Computed values

[r²SCAN+U] Cr4O7 (space group P-1): volumetric mass density = 4.96 g/cc, ΔE vs. competing phases = 15 meV/atom, density of states at the Fermi level = 0.25 per eV per atom
[r²SCAN+rVV10] Cu5BO3Se (space group C2/m): computed minimum direct band gap = 1.69 eV
[r2SCAN meta-GGA] IrCoFe2Y2 (space group C2/m): total magnetic moment per atom = 1.0 μB/atom
[r²SCAN+rVV10] SnBiLaS5 (space group P2/m): total magnetic moment per atom = 0.0 μB/atom